Calculated properties

r2SCAN gives CsC9 (space group P63/mmc) a ΔH_f of -0.1 eV/atom.
r2SCAN predicts that triclinic CaY7Si3O16(AsO4) (space group P1, no. 1) has a ΔH_f of -3.4 eV/atom.
r2SCAN+rVV10 gives the (01-14) surface of Ga4GeSiTe4 (space group P3m1) (remark: may be polar) a surface formation energy of 0.7 J/m2.
r2SCAN predicts that tetragonal Ta3Nb2V2S2 (space group I4/mmm, no. 139) (remark: the magnetic order is undecided) has a largest local moment of 0.79 Bohr magnetons, a saturation magnetisation μ_0M_s of 0.00 T, a magnitude of the spin polarisation of the Fermi-level density of states of 0.00 % and a lowest energy among non-FM spin configurations, referenced to FM of -3.3 meV per magnetic atom.
r2SCAN, contact part predicts that L12 FeNi3 (space group Pm-3m) (element: Fe) has a Fermi contact hyperfine field at Fe of 10.9 T.
r2SCAN predicts that the tetragonal Ga2GeS (001) surface (space group P-4m2, no. 115) has a surface formation energy of 0.8 J/m2.
r2SCAN gives hexagonal La2Th3Ge3C (space group P6_3/mcm, no. 193) (remark: the magnetic order is undecided) a total magnetic moment per atom of 0.1 μB/atom.
r2SCAN gives hexagonal silicon monoarsenide (SiAs) (space group P6_3/mmc, no. 194) a ΔH_f of -0.1 eV/atom.
r2SCAN+rVV10 predicts that monoclinic CaMg2Mn2(CN2)5 (space group C2/m, no. 12) has a minimum splitting between the top two valence bands near the VBM of 0.00 eV, a m_h* along the lightest direction of 0.78 m₀, a maximum eigenvalue of the hole effective-mass tensor of 15.96 m₀, a depth of the highest opposite-spin valence state below the valence band maximum of 0.00 eV and an energy separation between the highest and second-highest valence bands at the VBM k-point of 0.02 eV.
r2SCAN gives Ca3Ga2N4 (space group I41/acd) a crystallographic density D_x of 4.23 g/cm3, a formation energy with respect to competing phases of 16 meV atom⁻¹ and an atomisation energy per atom of 4.36 eV/atom. Measurements on Ca3Ga2N4 (α, C2/c) find a density of 4.211 g/cm³ (monoclinic, X-ray density).
r2SCAN predicts that WB (space group Pnma) has a calculated band-gap energy of 0.0 eV. In the lab, WB (β, orthorhombic Bf CrB-type, Cmcm) shows a band gap of 0 eV (metallic, no gap).
r2SCAN predicts that a neutral Zn vacancy in Sc4Ag3Zn3 (space group P4/mmm) (Zn-rich) has a defect formation enthalpy ΔH_f of 1.6 eV.
r2SCAN+rVV10 predicts that hawleyite (cadmium(II) sulfide) has a crystallographic density D_x of 4.79 g/cm3, a formation energy with respect to competing phases of -393 meV atom⁻¹ and an atomisation energy per atom of 2.99 eV/atom. When it is measured, the density is 4.82 g/cm³ (cubic). When CdS (P63mc) is measured, the cohesive energy is 2.85 eV per atom (Born-Haber cycle).
r2SCAN gives the orthorhombic Ag2BiIF4 (100) surface (space group Pnma, no. 62) an E_vac − E_VBM of 5.9 eV.
r2SCAN gives CrB-type vanadium monoboride a minimum over directions of the r2SCAN phonon-limited resistivity ρ at 300 K of 8.84 micro-ohm cm, a maximum-to-minimum directional resistivity ratio from the r²SCAN functional of 1.52, a Ziman resistivity ρ_e-ph at T = 77 K (r²SCAN) of 0.36 micro-ohm cm, a temperature coefficient of the phonon-limited resistivity at 300 K in r2SCAN of 0.494 % per K, a Drude momentum relaxation time at T = 300 K calculated with r²SCAN of 28.2 fs and a r2SCAN plasma frequency of 4.15 eV.
a search for surface states (r2SCAN+rVV10) predicts that Mg12Sb3AsN4 (space group P4/mmm) (face: (1 1 0)) has a calculated total in-gap energy width of surface states of 1.38 eV.
r2SCAN+rVV10 gives monoclinic Cs2RbBi2Ta3O12 (space group Cm, no. 8) a bulk modulus of 93 GPa.
r2SCAN+rVV10 predicts that CdSn4Te5 (space group Immm) has a mean atomic volume of 31 A^3/atom.
r2SCAN+rVV10 gives trigonal CuMg3AlTe5 (space group P3m1, no. 156) a mean atomic volume of 27 A^3/atom.
r2SCAN+rVV10 gives the orthorhombic CdGa2SiP4 (120) surface (space group Pmn2_1, no. 31) a surface formation energy of 0.9 J/m2.
r2SCAN+rVV10 gives triclinic ordered Rb0.125Na0.875CO2 (space group P1, no. 1) a total magnetic moment per atom of 0.0 μB/atom.
r2SCAN gives the (110) surface of Na2AuAs (space group Cmcm) a surface formation energy of 0.4 J/m2.
r2SCAN+rVV10 predicts that the orthorhombic La2CuN3 (015) surface (space group Immm, no. 71) has a surface formation energy of 1.3 J/m2.
PBE0 gives Ba2Ca(BO3)2 (space group C2/m) a calculated band-gap energy of 6.6 eV.